{"compound": "diamond-cubic Ge", "space_group": "Fd-3m", "system": "interstitial Au", "method": "DD-RSH-CAM", "remark": "a lower state may be missing; a charge may not be stable; this method missed its lab check", "q_max (stable charge states) [e]": 1}
{"compound": "c-BAs", "system": "C_i defect", "method": "DD-RSH-CAM", "remark": "a lower state may be missing; this method missed its lab check", "q_max (stable charge states) [e]": 1, "q_min (lowest stable charge state) [e]": -1}
{"compound": "ordered InAs0.25P0.75", "space_group": "P-43m, cubic", "system": "Ta_i defect, alloy with an ordered atomic arrangement", "method": "DD-RSH-CAM", "remark": "a lower state may be missing; a charge may not be stable; this method missed its lab check", "q_max (stable charge states) [e]": 5}
{"compound": "zinc-blende BP", "space_group": "F-43m, cubic", "system": "Fe_i defect", "method": "DD-RSH-CAM", "remark": "a lower state may be missing; a charge may not be stable; this method missed its lab check", "q_max (stable charge states) [e]": 2}
{"compound": "wurtzite GaN", "space_group": "P63mc", "system": "Ir on Ga's site", "method": "r2SCAN with HSE06 band edges", "q_max (stable charge states) [e]": 2, "q_min (lowest stable charge state) [e]": -1}
{"compound": "ordered In0.125Al0.875N", "space_group": "Cm, monoclinic", "system": "Fe_i defect, alloy with an ordered atomic arrangement", "method": "DFT-HSE06", "remark": "a lower state may be missing; this method missed its lab check", "q_max (stable charge states) [e]": 3, "q_min (lowest stable charge state) [e]": 0.00}
{"compound": "3C-SiC", "space_group": "F-43m, cubic", "system": "Sr_C defect", "method": "DD-RSH-CAM", "remark": "a further charge may be stable", "q_max (stable charge states) [e]": 4, "q_min (lowest stable charge state) [e]": 0.00}
{"compound": "CuAu-ordered Ga0.5Al0.5As", "system": "W_Ga defect, alloy with an ordered atomic arrangement", "method": "r2SCAN with HSE06 band edges", "q_max (stable charge states) [e]": 1, "q_min (lowest stable charge state) [e]": -1}
{"compound": "monoclinic ZrO2", "space_group": "P21/c", "system": "interstitial Pt", "method": "r2SCAN with HSE06 band edges", "remark": "a lower state may be missing; a further charge may be stable", "q_max (stable charge states) [e]": 3, "q_min (lowest stable charge state) [e]": 0.00}
{"compound": "macedonite (TiPbO3)", "system": "P_Pb defect", "method": "r2SCAN with HSE06 band edges", "remark": "a further charge may be stable; this method missed its lab check", "q_max (stable charge states) [e]": 3, "q_min (lowest stable charge state) [e]": 0.00}
{"compound": "TiZrPb2O6", "space_group": "R3m, rhombohedral", "system": "Ga_Pb defect, lattice site of multiplicity 3 and Wyckoff letter a, bonded to 9 O, bond lengths averaging 2.77 Å", "method": "r2SCAN with HSE06 band edges", "remark": "a further charge may be stable; this method missed its lab check", "q_max (stable charge states) [e]": 1, "q_min (lowest stable charge state) [e]": -1}
{"compound": "alpha-GeTe", "space_group": "R3m, rhombohedral", "system": "Au_i defect", "method": "DD-RSH-CAM", "remark": "a lower state may be missing; a further charge may be stable; this method missed its lab check", "q_max (stable charge states) [e]": 1, "q_min (lowest stable charge state) [e]": 0.00}
{"compound": "Si_S defect in a free-standing 2H-MoS2 monolayer", "method": "DFT-HSE06", "upper end of the range of stable charges [e]": 0.00, "q_min (stable charge states) [e]": -1}
{"compound": "WO3", "space_group": "P21/c", "system": "Cl on O's site, on the 4e site with 2 W neighbours at a mean 1.97 Å", "method": "DFT-HSE06", "remark": "a further charge may be stable; this method missed its lab check", "q_max (stable charge states) [e]": 1, "q_min (lowest stable charge state) [e]": 0.00}
{"compound": "zinc-blende InP", "space_group": "F-43m, cubic", "system": "Pd_In defect", "method": "DD-RSH-CAM", "q_max (stable charge states) [e]": 1}
{"compound": "wurtzite AlN", "system": "Cd_Al defect", "method": "DD-RSH-CAM", "remark": "this method missed its lab check", "q_max (stable charge states) [e]": 1, "q_min (lowest stable charge state) [e]": -1}